DFT results

Ca2NpF8 (space group I4/mmm, no. 139) / r2SCAN+U / dNN(Np–F): 2.27 angstrom / dNN(Ca–F): 2.36 angstrom
K3PO3S (space group R3c, no. 161) / DFT-r2SCAN / dNN(P–O): 1.54 angstrom / dNN(P–S): 2.12 angstrom / dNN(K–O): 2.70 angstrom
U2ReSi3 (space group P63/mmc) / DFT-r2SCAN / U–U nearest-neighbor distance: 2.53 angstrom / dNN(Re–Si): 2.55 angstrom
LuOsO4 (space group P-1) / DFT-r2SCAN / dNN(Os–O): 1.90 angstrom / dNN(Lu–O): 2.13 angstrom
Cs2KGdF6 (space group I4/m, no. 87) / DFT-r2SCAN / dNN(Gd–F): 2.22 angstrom / dNN(K–F): 2.58 angstrom / dNN(Cs–F): 3.09 angstrom
MnIn2I8 (space group C2/m) / r2SCAN+U+rVV10 / dNN(In–I): 2.68 angstrom / dNN(Mn–I): 2.91 angstrom
KMgInCl6 (space group P-31c, no. 163) / r2SCAN+rVV10 / dNN(Mg–Cl): 2.50 angstrom / dNN(In–Cl): 2.53 angstrom / dNN(K–Cl): 3.08 angstrom
Er3Rh4Ge13 (space group Pm-3n) / DFT-r2SCAN / dNN(Rh–Ge): 2.47 angstrom / Ge–Ge nearest-neighbor distance: 2.61 angstrom / dNN(Er–Ge): 3.09 angstrom
PdPt2Cu9 (space group P4/mmm, no. 123) / DFT-r2SCAN / Cu–Cu nearest-neighbor distance: 2.60 angstrom / dNN(Pd–Cu): 2.60 angstrom / dNN(Pt–Cu): 2.60 angstrom
SrGa3Al9O19 (space group P6_3/mmc, no. 194) / DFT-r2SCAN / dNN(Ga–O): 1.81 angstrom / dNN(Al–O): 1.82 angstrom / dNN(Sr–O): 2.76 angstrom
Ti4NbPt5 (space group P4/mmm, no. 123) / DFT-r2SCAN / dNN(Ti–Pt): 2.77 angstrom / Nb–Nb nearest-neighbor distance: 2.81 angstrom
Fr2PbF4 (space group I4/mmm, no. 139) / DFT-r2SCAN / dNN(Pb–F): 2.42 angstrom / dNN(Fr–F): 2.96 angstrom
Zr3Mo (space group Imm2, no. 44) / DFT-r2SCAN / dNN(Zr–Mo): 2.75 angstrom
CsSm2CuSe4 (space group Cmcm, no. 63) / r2SCAN+rVV10 / dNN(Cu–Se): 2.46 angstrom / dNN(Sm–Se): 2.86 angstrom / dNN(Cs–Se): 3.42 angstrom
Mg5TiAu6 (space group Immm, no. 71) / DFT-r2SCAN / dNN(Ti–Au): 2.76 angstrom / dNN(Mg–Au): 2.79 angstrom
ScZrAgIn (space group F-43m, no. 216) / DFT-r2SCAN / dNN(Sc–Ag): 3.02 angstrom / dNN(Sc–In): 3.02 angstrom / dNN(Zr–Ag): 3.02 angstrom
BaCo12B6 (space group R-3m, no. 166) / DFT-r2SCAN / dNN(Co–B): 2.03 angstrom / dNN(Ba–B): 3.11 angstrom
LiNd4Ge4 (space group Pnma, no. 62) / DFT-r2SCAN / Ge–Ge nearest-neighbor distance: 2.53 angstrom / dNN(Li–Ge): 2.79 angstrom / dNN(Nd–Ge): 2.97 angstrom
LaAgTeSe (space group R-3m, no. 166) / r2SCAN+rVV10 / dNN(Ag–Te): 2.88 angstrom / dNN(La–Se): 2.91 angstrom
La2OsPtP2O2 (space group P-4m2, no. 115) / DFT-r2SCAN / dNN(La–O): 2.36 angstrom / dNN(Os–P): 2.39 angstrom / dNN(Pt–P): 2.39 angstrom
Ca3Rh4P4 (space group I-43m, no. 217) / DFT-r2SCAN / dNN(Rh–P): 2.22 angstrom / dNN(Ca–P): 3.00 angstrom
CuInTiTe3 (space group P2_1/m, no. 11) / r2SCAN+rVV10 / dNN(Cu–Te): 2.58 angstrom / dNN(Ti–Te): 2.69 angstrom / dNN(In–Te): 3.21 angstrom
Sc8P3OS4 (space group R-3m, no. 166) / DFT-r2SCAN / dNN(Sc–O): 2.45 angstrom / dNN(Sc–P): 2.55 angstrom / dNN(Sc–S): 2.62 angstrom
Ni6(P3O10)(P2O7)2 (space group P21/m) / r2SCAN+U / dNN(P–O): 1.49 angstrom / dNN(Ni–O): 1.97 angstrom
Tl2(SH)Cl (space group P2_1/m, no. 11) / r2SCAN+rVV10 / dNN(H–S): 1.35 angstrom / dNN(Tl–Cl): 2.93 angstrom / dNN(Tl–S): 3.09 angstrom
Sr2CePtO6 (space group C2/m, no. 12) / DFT-r2SCAN / dNN(Pt–O): 2.01 angstrom / dNN(Ce–O): 2.21 angstrom / dNN(Sr–O): 2.55 angstrom
Rb2Zn3BeF12 (space group R-3m, no. 166) / DFT-r2SCAN / dNN(Be–F): 1.74 angstrom / dNN(Zn–F): 1.91 angstrom / dNN(Rb–F): 3.02 angstrom
AcBeZrN3 (space group P2_1/m, no. 11) / DFT-r2SCAN / dNN(Be–N): 1.69 angstrom / dNN(Zr–N): 2.18 angstrom / dNN(Ac–N): 2.60 angstrom
CoPt2Ge4 (space group C2/m) / DFT-r2SCAN / dNN(Co–Ge): 2.39 angstrom / dNN(Pt–Ge): 2.51 angstrom
Na5InCl8 (space group Cmmm, no. 65) / r2SCAN+rVV10 / dNN(In–Cl): 2.52 angstrom / dNN(Na–Cl): 2.72 angstrom
Hf4NiRu3 (space group Pmmm) / DFT-r2SCAN / dNN(Hf–Ni): 2.77 angstrom / dNN(Hf–Ru): 2.78 angstrom
Ce3Ru4Ge13 (space group P42mc) / DFT-r2SCAN / dNN(Ru–Ge): 2.48 angstrom / Ge–Ge nearest-neighbor distance: 2.59 angstrom / dNN(Ce–Ge): 3.09 angstrom